DFT results

crystal	space group	case	functional	remark	electron spin dipole-dipole part of the fine-structure parameter D [MHz]	magnitude of the transverse zero-field splitting from dipolar spin-spin coupling alone [MHz]
indium gallium zinc oxide (InGaZnO4)	P2/m, No. 10	nitrogen–nitrogen complex (N_O–N_O), Ga and Zn in ordered rows, charge +2, total spin 1, O sites with 2 Ga, 2 Zn at mean 1.99 Å and with 3 In, 1 Zn at mean 2.12 Å, close to C1	DD-PBE0 on HSE06 geometries	such values missed their lab check; the ground state is unsure; not corrected for spin contamination	20804	305